At the r2SCAN level, K3LaIrO6 (R-3c) shows a largest atomic moment of 1.11 μB, a magnetisation of 0.00 T and a lead of parallel spins over the best other order of -13.1 meV per magnetic atom.

At the r2SCAN+U level, Ni3Co2O6 (C2/m) (remark: the magnetic order is undecided) shows a largest atomic moment of 1.67 μB and a lead of parallel spins over the best other order of -48.7 meV per magnetic atom.

According to r2SCAN, Ag12RhWO8(PO4)2 (F23) has a largest atomic moment of 0.20 μB and a magnetisation of 0.01 T.

According to r2SCAN, Ba2CoSi (R3m) has a largest atomic moment of 1.67 μB, a magnetisation of 0.00 T, a size of the spin polarisation at Fermi level of 0.00 % and a lead of parallel spins over the best other order of -49 meV per magnetic atom.